Na2Ba6BiSbO12 (R-3, no. 148) / PBE+D3 (remark: doubtful: it includes the strain energy of another functional's geometry) / mixing enthalpy with respect to R-3c NaBa3BiO6 and R-3c NaBa3SbO6: 0.642 meV atom⁻¹